First-principles data

DFT (r2SCAN) run on 3R-NiAgO2 [R-3m] finished: density = 7.29 g/cm³, energy relative to the most stable decomposition products = -43 meV per atom, cohesive energy (E_coh) = 4.11 eV atom⁻¹, D(E_F) = 0.41 per eV per atom
DFT (r2SCAN) run on TiC [P63/mmc] finished: net magnetic moment μ = 0.0 Bohr magnetons per atom
hybrid DFT (HSE06) run on CoCa2O4 [Fddd] finished: calculated lowest direct bandgap = 2.86 eV
r2SCAN+rVV10 run on ZrAs2O5 [P-1] finished: volume per atom = 14 Å³ per atom
r2SCAN+Gutzwiller run on VTi2Sc5NaN9 [P3m1] finished: quasiparticle mass renormalisation m*/m_DFT within the Gutzwiller approximation (GA) = 1.14, Gutzwiller rms local moment √⟨m_z²⟩ at the most magnetic site = 1.66 μB
DFT (r2SCAN) run on Co2SbO6 [P-31m] finished: B_0 = 251 GPa
r2SCAN+rVV10 run on RuSiO5 [P2] finished: largest atom-resolved magnetic moment = 1.09 μB, saturation magnetic polarisation J_s = 0.07 T
DFT (r2SCAN) run on Ba3B2 [C2/m] finished: formation energy from the elements = -0.2 eV atom⁻¹
DFT (r2SCAN) run on Li7SbTe2 [Imm2] finished: shear modulus = 21 GPa, Young's modulus (Y) = 51 GPa
DFT (r2SCAN) run on AlNbRh2 [P4/mmm] finished: formation energy from the elements = -0.8 eV atom⁻¹
hybrid DFT (HSE06) run on SnZnN2 [Pmc21] finished: calculated VBM–CBM gap = 1.3 eV
DFT (r2SCAN) run on Zr2Sr3O7 [I4/mmm] finished: density = 5.16 g/cm³, energy relative to the most stable decomposition products = 37 meV per atom, cohesive energy (E_coh) = 6.51 eV atom⁻¹
DFT (r2SCAN) run on Rh3V5 [P-4m2] finished: volume per atom = 13 Å³ per atom
hybrid DFT (HSE06) run on Li5SbTe [I41md] finished: calculated VBM–CBM gap = 1.9 eV
r2SCAN+rVV10 run on MgLiNaS2 [P3m1] finished: volume per atom = 19 Å³ per atom
r2SCAN+rVV10 run on HgWI6 [P-1] finished: formation energy from the elements = -0.2 eV atom⁻¹